ordered Mg0.8Hg0.2S [#82], S-site P (PS) by the study of a defect (r2SCAN, along one configuration coordinate) -> width of the acceptor-related luminescence band at room temperature 0.42 eV, Huang-Rhys factor of the defect 15.4
CuMo2N3 [P-6m2] by r²SCAN -> mass density 7.72 g/cc, ΔE vs. competing phases 20 meV/atom, cohesion energy 5.34 eV atom⁻¹, electronic density of states at the Fermi level N(E_F) 0.37 per eV per atom
CaY3CuAu3Si4 [#63], neutral Cu monovacancy (VCu) by r²SCAN -> vacancy-induced change in total magnetic moment 0.00 μ_B
Ge11RuSi12O48 [#5], (111)-oriented surface by r²SCAN -> E_surf 0.99 J m⁻²
Hf4Ta3CuC8 [#166], non-spin-polarized by r²SCAN -> V/N 11.7 Å³/atom
β-V2O5 [#11] by r2SCAN+U+rVV10 -> magnetic moment 0.00 Bohr magnetons per atom
K3Yb(OH)6 [#15] by r²SCAN -> mass density 3.30 g/cc, ΔE vs. competing phases 13 meV/atom, cohesion energy 3.89 eV atom⁻¹
Rb31Ga(BF4)2Br24Cl6 [#160] by derived from HSE06, and from the study of self-trapping (r2SCAN+rVV10, with the carrier's self-interaction removed), with any spin-orbit correction -> calculated E_g (incl. any SOC shift) − STH level depth 1.65 eV